Relaxed structures from a DFT study of S on O's site next to Si on Hf's site in HfO2 (P21/c)

They can include metastable forms and reference structures, such as a clean host or a free molecule. Learned potentials proposed many of the starting structures, and made any amorphous part.

A periodic cell (Hf47O95SSi), relaxed in HSE06:
144
Lattice="-4.2463 10.3485 -5.2284 4.2463 10.3485 5.2284 11.134 -5.1742 -5.2284" pbc="T T T"
Hf 7.743 7.536 -8.962
O 6.006 6.739 -8.271
O 6.696 9.147 -7.728
S 6.898 4.295 -7.513
O 8.568 1.695 -7.068
O 3.432 6.864 -7.065
O 8.434 6.851 -6.967
Hf 5.169 7.94 -6.806
Hf 5.063 2.794 -6.663
Hf -0.024 7.976 -6.75
Hf 7.348 0.23 -6.326
Hf 2.218 5.413 -6.316
Hf 2.231 10.541 -6.301
Hf 7.341 10.572 -6.314
O 9.047 -0.892 -6.013
O 3.869 4.269 -5.983
O 9.055 4.46 -5.968
Si 7.758 5.661 -6.021
O 3.926 9.444 -6.004
O -1.199 9.458 -6.01
O 9.043 9.453 -5.993
O 6.151 6.402 -5.535
O 10.929 -3.862 -5.441
O 5.757 1.246 -5.361
O 10.902 1.342 -5.351
O 10.909 11.657 -5.363
O 0.645 6.503 -5.334
O 10.914 6.515 -5.327
O 0.648 11.671 -5.33
O 5.784 11.676 -5.341
O 1.119 9.016 -5.104
O 6.227 8.988 -5.113
O 6.083 3.685 -4.96
O 8.108 0.928 -4.468
O 3.008 6.116 -4.473
O 8.204 6.092 -4.448
O -2.166 11.234 -4.434
O 2.961 11.228 -4.423
O 8.099 11.239 -4.428
Hf 4.671 10.129 -4.15
Hf 9.74 15.418 -4.213
Hf 9.788 -0.205 -4.135
Hf 4.677 4.911 -4.13
Hf 9.884 4.931 -4.075
Hf -0.452 10.144 -4.138
Hf 9.808 10.154 -4.134
Hf 12.071 12.69 -3.754
Hf 6.9 2.348 -3.671
Hf 12.038 2.355 -3.699
Hf 1.78 7.549 -3.698
Hf 6.916 7.571 -3.716
Hf 12.038 7.558 -3.701
Hf 1.776 12.716 -3.694
Hf 6.933 12.741 -3.697
O 8.528 -1.589 -3.364
O 3.46 3.507 -3.357
O 8.609 3.493 -3.385
O -1.588 8.61 -3.426
O 3.474 8.664 -3.385
O 8.613 8.659 -3.398
O 3.482 13.821 -3.404
O 8.66 13.831 -3.393
O -1.666 13.81 -3.344
O 5.35 6.449 -2.816
O 5.329 1.253 -2.721
O 10.451 1.283 -2.731
O 0.204 6.447 -2.719
O 10.465 6.439 -2.718
O 0.189 11.612 -2.713
O 5.335 11.609 -2.739
O 10.488 11.654 -2.743
O 5.327 16.793 -2.721
O 5.78 -1.256 -2.489
O 0.677 3.927 -2.501
O 10.948 3.91 -2.485
O 0.681 9.102 -2.478
O 5.814 9.085 -2.51
O 10.925 9.109 -2.501
O 0.665 14.251 -2.478
O 5.81 14.277 -2.503
O 5.786 3.923 -2.426
O 2.531 1.685 -1.836
O 7.659 1.693 -1.79
O 12.782 1.693 -1.82
O 2.542 6.849 -1.832
O 7.657 6.859 -1.849
O 12.773 6.892 -1.826
O 7.633 12.044 -1.822
O 2.525 12.053 -1.815
O 2.514 17.227 -1.821
Hf -0.894 2.81 -1.543
Hf 4.231 2.798 -1.498
Hf 9.358 2.796 -1.512
Hf -0.913 8.005 -1.527
Hf 4.234 7.975 -1.537
Hf 9.351 7.989 -1.517
Hf -0.894 13.157 -1.499
Hf 4.247 13.151 -1.535
Hf 1.345 0.202 -1.108
Hf 1.328 5.393 -1.085
Hf 6.469 5.39 -1.085
Hf 11.558 5.41 -1.097
Hf 1.341 10.573 -1.086
Hf 6.446 10.559 -1.095
Hf 1.343 15.725 -1.104
O 8.169 4.286 -0.776
O 13.274 4.311 -0.829
O 8.145 9.445 -0.782
O 3.041 9.454 -0.79
O 3.058 14.637 -0.798
O 3.016 4.255 -0.75
O 4.889 6.493 -0.143
O 9.968 6.509 -0.121
O 4.889 11.674 -0.129
O 0.222 3.836 0.113
O 10.493 3.85 0.117
O 0.226 9.012 0.125
O 5.36 9.013 0.107
O 10.483 9.012 0.113
O 0.237 14.195 0.115
O 5.37 14.192 0.117
O 0.215 19.342 0.093
O 5.349 3.84 0.151
O 2.078 6.048 0.795
O 7.204 6.056 0.798
O 12.261 6.088 0.758
O 2.078 11.223 0.803
O 7.217 11.251 0.777
O 2.1 16.388 0.776
Hf 3.775 4.934 1.105
Hf 8.923 4.965 1.092
Hf 3.792 10.128 1.083
Hf 8.913 10.133 1.088
Hf 3.816 15.308 1.084
Hf 6.014 7.541 1.518
Hf 11.13 7.584 1.543
Hf 6.023 12.717 1.523
O 2.608 8.635 1.817
O 7.715 8.647 1.829
O 2.61 13.825 1.81
O 4.45 6.423 2.486
O 4.459 11.609 2.461
O 4.921 9.088 2.718
Hf 3.352 7.984 3.706

A periodic cell (Hf47O95SSi), relaxed in DD-r2SCAN (22% exact exchange):
144
Lattice="-4.2408 10.328 -5.2028 4.2408 10.328 5.2028 11.0645 -5.164 -5.2028" pbc="T T T"
Hf 7.681 7.524 -8.919
O 5.948 6.726 -8.226
O 6.649 9.13 -7.697
S 6.853 4.295 -7.487
O 8.498 1.708 -7.023
O 3.383 6.87 -7.016
O 8.363 6.849 -6.917
Hf 5.125 7.924 -6.77
Hf -0.039 7.959 -6.717
Hf 5.028 2.787 -6.637
Hf 7.296 0.228 -6.296
Hf 2.19 5.399 -6.287
Hf 2.201 10.52 -6.272
Hf 7.287 10.548 -6.285
O 9.001 -0.871 -6.002
O 3.851 4.279 -5.974
O 9.004 4.463 -5.951
Si 7.702 5.646 -5.989
O 3.904 9.446 -5.991
O -1.193 9.463 -6.001
O 8.995 9.452 -5.981
O 6.091 6.383 -5.5
O 10.858 -3.851 -5.412
O 5.71 1.249 -5.331
O 10.83 1.344 -5.322
O 0.622 6.494 -5.305
O 10.839 6.505 -5.298
O 10.835 11.637 -5.334
O 0.627 11.654 -5.302
O 5.737 11.656 -5.311
O 1.107 8.998 -5.085
O 6.192 8.969 -5.095
O 6.056 3.679 -4.947
O 8.048 0.913 -4.435
O 2.973 6.088 -4.438
O 8.135 6.06 -4.414
O -2.175 11.199 -4.401
O 2.922 11.188 -4.384
O 8.034 11.197 -4.39
Hf 9.683 15.392 -4.196
Hf 9.734 -0.2 -4.117
Hf 4.656 4.912 -4.121
Hf 9.829 4.926 -4.057
Hf -0.458 10.129 -4.12
Hf 4.64 10.114 -4.13
Hf 9.753 10.138 -4.116
Hf 6.857 2.349 -3.655
Hf 11.969 2.355 -3.683
Hf 1.761 7.539 -3.682
Hf 11.969 7.548 -3.685
Hf 6.872 7.56 -3.698
Hf 1.758 12.696 -3.678
Hf 6.89 12.721 -3.681
Hf 12.003 12.668 -3.74
O 8.486 -1.595 -3.362
O 3.452 3.488 -3.362
O 8.573 3.472 -3.383
O -1.574 8.577 -3.429
O 3.463 8.631 -3.385
O 8.579 8.622 -3.401
O 3.472 13.775 -3.406
O 8.622 13.788 -3.398
O -1.655 13.768 -3.342
O 5.312 6.438 -2.796
O 5.292 1.252 -2.705
O 10.389 1.279 -2.714
O 0.191 6.433 -2.703
O 10.402 6.426 -2.701
O 0.176 11.588 -2.697
O 5.297 11.586 -2.722
O 10.424 11.631 -2.726
O 5.289 16.759 -2.704
O 5.752 -1.249 -2.482
O 0.676 3.923 -2.496
O 10.898 3.906 -2.479
O 0.679 9.088 -2.473
O 5.788 9.071 -2.504
O 10.874 9.094 -2.496
O 0.662 14.226 -2.474
O 5.783 14.251 -2.497
O 5.763 3.92 -2.425
O 2.503 1.704 -1.814
O 7.606 1.71 -1.765
O 12.703 1.71 -1.795
O 2.513 6.857 -1.807
O 7.604 6.866 -1.825
O 12.694 6.899 -1.802
O 7.58 12.042 -1.798
O 2.495 12.052 -1.789
O 2.482 17.217 -1.794
Hf -0.889 2.803 -1.539
Hf 4.211 2.794 -1.497
Hf 9.312 2.79 -1.504
Hf -0.909 7.987 -1.52
Hf 4.213 7.958 -1.531
Hf 9.306 7.971 -1.511
Hf -0.891 13.128 -1.494
Hf 4.226 13.123 -1.529
Hf 1.337 0.202 -1.106
Hf 1.319 5.38 -1.081
Hf 6.434 5.377 -1.081
Hf 11.499 5.398 -1.093
Hf 6.413 10.538 -1.092
Hf 1.332 10.55 -1.083
Hf 1.333 15.692 -1.102
O 3.014 4.267 -0.763
O 8.143 4.298 -0.79
O 13.223 4.323 -0.846
O 8.12 9.447 -0.798
O 3.04 9.458 -0.806
O 3.058 14.632 -0.815
O 4.86 6.483 -0.138
O 9.916 6.501 -0.116
O 4.861 11.655 -0.125
O 0.23 3.827 0.106
O 5.334 3.833 0.142
O 10.451 3.842 0.11
O 0.235 8.995 0.117
O 5.344 8.995 0.099
O 10.442 8.996 0.105
O 0.246 14.166 0.107
O 5.353 14.165 0.109
O 0.224 19.303 0.084
O 2.058 6.018 0.807
O 7.159 6.026 0.812
O 12.193 6.059 0.769
O 2.057 11.183 0.815
O 7.173 11.211 0.788
O 2.079 16.336 0.787
Hf 3.764 4.93 1.098
Hf 8.886 4.96 1.087
Hf 3.781 10.114 1.076
Hf 8.877 10.118 1.081
Hf 3.805 15.283 1.077
Hf 5.99 7.532 1.509
Hf 11.08 7.574 1.534
Hf 6.002 12.7 1.513
O 2.617 8.599 1.789
O 7.699 8.611 1.8
O 2.619 13.779 1.78
O 4.431 6.41 2.478
O 4.442 11.587 2.452
O 4.913 9.075 2.697
Hf 3.351 7.966 3.685

A periodic cell (Hf47O95SSi), relaxed in r2SCAN:
144
Lattice="-4.2421 10.3633 -5.2226 4.2421 10.3633 5.2226 11.0983 -5.1817 -5.2226" pbc="T T T"
Hf 7.712 7.545 -8.954
O 5.973 6.748 -8.257
O 6.68 9.162 -7.724
S 6.88 4.306 -7.517
O 8.53 1.716 -7.045
O 3.403 6.895 -7.039
O 8.397 6.873 -6.945
Hf 5.15 7.955 -6.794
Hf 5.05 2.802 -6.661
Hf -0.027 7.991 -6.742
Hf 7.321 0.234 -6.323
Hf 2.203 5.423 -6.313
Hf 2.215 10.561 -6.297
Hf 7.311 10.59 -6.31
O 9.03 -0.872 -6.028
O 3.87 4.297 -6
O 9.04 4.474 -5.975
Si 7.729 5.664 -6.014
O -1.187 9.495 -6.026
O 3.922 9.48 -6.018
O 9.024 9.486 -6.007
O 6.109 6.409 -5.524
O 10.889 -3.864 -5.434
O 5.728 1.255 -5.354
O 10.864 11.677 -5.356
O 10.86 1.349 -5.345
O 0.628 6.517 -5.327
O 10.87 6.528 -5.32
O 0.633 11.694 -5.325
O 5.755 11.698 -5.333
O 1.122 9.028 -5.102
O 6.217 8.999 -5.112
O 6.084 3.695 -4.965
O 2.986 6.108 -4.452
O 8.074 0.914 -4.448
O 8.161 6.076 -4.428
O -2.172 11.235 -4.416
O 2.937 11.225 -4.399
O 8.06 11.234 -4.403
Hf 9.713 15.441 -4.211
Hf 9.764 -0.206 -4.131
Hf 4.673 4.924 -4.133
Hf 9.862 4.936 -4.07
Hf 4.658 10.144 -4.144
Hf -0.45 10.159 -4.134
Hf 9.783 10.168 -4.13
Hf 12.034 12.708 -3.755
Hf 6.878 2.352 -3.67
Hf 12.001 2.358 -3.698
Hf 1.769 7.56 -3.698
Hf 6.892 7.581 -3.715
Hf 12.001 7.569 -3.701
Hf 1.766 12.734 -3.694
Hf 6.909 12.76 -3.697
O 8.51 -1.603 -3.381
O 3.463 3.498 -3.377
O 8.597 3.483 -3.398
O -1.575 8.607 -3.444
O 8.603 8.649 -3.418
O 3.475 8.659 -3.402
O -1.655 13.816 -3.357
O 3.484 13.822 -3.422
O 8.644 13.836 -3.414
O 5.325 6.459 -2.809
O 5.305 1.256 -2.718
O 10.413 1.283 -2.727
O 10.426 6.447 -2.713
O 0.193 6.454 -2.716
O 0.178 11.627 -2.709
O 5.309 11.625 -2.734
O 10.449 11.67 -2.739
O 5.301 16.816 -2.716
O 5.773 -1.252 -2.49
O 0.685 3.937 -2.503
O 10.932 3.919 -2.485
O 0.688 9.12 -2.48
O 5.809 9.102 -2.512
O 10.906 9.126 -2.503
O 0.672 14.275 -2.48
O 5.804 14.301 -2.504
O 5.783 3.935 -2.432
O 2.514 1.71 -1.818
O 7.627 1.718 -1.769
O 12.736 1.716 -1.799
O 2.523 6.881 -1.811
O 7.626 6.89 -1.829
O 12.727 6.923 -1.806
O 2.506 12.093 -1.794
O 7.601 12.085 -1.802
O 2.493 17.276 -1.799
Hf -0.887 2.818 -1.542
Hf 4.225 2.809 -1.5
Hf 9.337 2.804 -1.508
Hf -0.906 8.019 -1.524
Hf 4.227 7.99 -1.535
Hf 9.331 8.004 -1.516
Hf -0.889 13.178 -1.498
Hf 4.239 13.173 -1.533
Hf 1.341 0.207 -1.113
Hf 1.322 5.404 -1.087
Hf 6.45 5.401 -1.087
Hf 11.526 5.422 -1.098
Hf 1.336 10.592 -1.089
Hf 6.427 10.578 -1.098
Hf 1.336 15.751 -1.107
O 13.254 4.339 -0.851
O 3.021 4.282 -0.769
O 8.161 4.314 -0.795
O 3.048 9.491 -0.812
O 8.138 9.481 -0.805
O 3.064 14.682 -0.82
O 4.868 6.506 -0.141
O 9.935 6.525 -0.118
O 4.869 11.696 -0.127
O 0.233 3.839 0.109
O 5.349 3.846 0.145
O 10.478 3.855 0.113
O 0.242 9.025 0.121
O 5.36 9.025 0.101
O 10.469 9.027 0.107
O 0.25 14.214 0.11
O 5.369 14.213 0.112
O 0.229 19.368 0.085
O 2.063 6.038 0.813
O 7.175 6.046 0.817
O 12.219 6.079 0.776
O 2.063 11.221 0.821
O 7.19 11.248 0.794
O 2.084 16.392 0.793
Hf 3.773 4.941 1.104
Hf 8.907 4.973 1.093
Hf 3.79 10.144 1.082
Hf 8.897 10.149 1.087
Hf 3.814 15.33 1.083
Hf 5.999 7.552 1.513
Hf 11.1 7.596 1.538
Hf 6.011 12.738 1.518
O 2.619 8.628 1.793
O 7.713 8.64 1.804
O 2.621 13.826 1.785
O 4.434 6.431 2.485
O 4.445 11.625 2.46
O 4.924 9.106 2.709
Hf 3.355 7.999 3.701
